PET-OMat-S (machine-learned potential) predicts that HfCuAl5 intermetallic in P4/mmm has a lowest optical phonon at the zone centre (negative if imaginary) of 120.3 cm⁻¹. DFT-PBEsol gives CoPdAg2In intermetallic in P3m1 (+2.4% biaxial strain in (0001), no Poisson relaxation) (remark: without LO-TO splitting) a highest zone-center phonon frequency of 185 cm⁻¹. DFT-PBEsol gives Bi2Te2O7 in C2/m (-1% [100] uniaxial strain) a lowest optical phonon at the zone centre (negative if imaginary) of -74.77 cm⁻¹, a mean electronic relative permittivity of 5.436 and a long-wavelength refractive index (mean over directions) of 2.332. DFT-PBEsol predicts that the tantalum nickel boride TaNiB4 in Cmmm has an elastic Debye temperature of 614.8 K.